DFT results

formula & space group & case & measured & method & remark & result \\
\hline
TiSnS4 & P2/m & - & - & PBE+D3(BJ) & - & density of states within about 0.2 eV of the Fermi level 0.161 states/eV per atom \\
WMoTe4 & Pmma & sheet, 3 layers & - & HSE06 & - & ionization energy 5.02 eV \\
Ag2Se & P212121 & (001) surface, 15.4 Å film & - & PBE+D3 & doubtful: it includes the strain energy of another functional's geometry & surface energy 0.73 J/m2 \\
PtNiGe$_{2}$ & P2$_{1}$/m & (010) surface plane, 3.6 Å thin film & - & PBE & doubtful: it includes the strain energy of another functional's geometry & surface energy 0.86 J/m2 \\
W$_{3}$GeSi$_{5}$ & Fmm2 & (010) surface plane, 20.7 Å thin film & - & r2SCAN & doubtful: it includes the strain energy of another functional's geometry & surface energy 2.47 J/m2 \\
ordered Cd$_{0.5}$Zn$_{0.5}$S & P3m1 & neutral zinc self-interstitial (Zn$_\text{i}$), supercell size: 36 atoms & - & PBEsol & - & largest shift of a host atom 0.776 Å \\
GeBi$_{2}$Te$_{4}$ & - & neutral missing germanium atom (V$_\text{Ge}$) in a sheet, 28-atom cell, chemical potentials of the pure elements & - & PBEsol & - & formation energy 1.54 eV \\
ordered W$_{0.5}$Mo$_{0.5}$Al$_{5}$ & P312 & silicon-for-aluminum substitution (Si$_\text{Al}$) (site 4 of 5), substitution level 1/40 & - & PBEsol & - & lattice constant a 4.871 Å; lattice constant c 8.816 Å; mean distance from the doped site to its 12 nearest neighbours 2.765 Å; change in volume per atom -0.371 % \\
HfSeTe & P$\bar{6}$m2 & antimony-for-hafnium substitution (Sb$_\text{Hf}$) (next to 6 Se), biaxial ε$_{∥}$ = -0.5% on (0001), 25% Sb & - & WC & - & density of states within about 0.4 eV of the Fermi level 0.571 states/eV per atom \\
diamond cubic Si & Fd-3m & (111) surface, 15.7 Å film, hydrogen-capped & - & SCAN & - & electron affinity 3.81 eV \\
SrAg2As2 & P4/nmm & (100) surface, 4.4 Å film & - & PET-OMat-S (machine-learned potential) & - & surface energy 0.54 J/m2 \\
Ge2Si & Pm & Ga substituting for Si (site 2 of 4), 1 in 8 & - & PBE & - & substitution energy 0.24 eV \\
TaTe$_{4}$ & P4/mcc & (100) surface plane, 13.2 Å thin film & - & PBE & - & work function 4.82 eV \\
FeB-type TiSi & - & - & formation enthalpy -39.2 kcal/mol (298 K) & PET-OMat-S (machine-learned potential) & - & formation energy -0.77 eV/atom \\
AgTlSe & Pnma & As substituting for Se, 1 in 8 & - & LDA & doubtful & net spin moment of the cell 0.121 μB; largest spin moment on one atom 0.037 μB \\
HfGeSi$_{4}$N$_{8}$ & I$\bar{4}$ & neutral missing silicon atom (V$_\text{Si}$), supercell size: 28 atoms & - & PBEsol & - & mean outward shift of the defect site's first shell of neighbours 0.199 Å; largest shift of a host atom 0.592 Å \\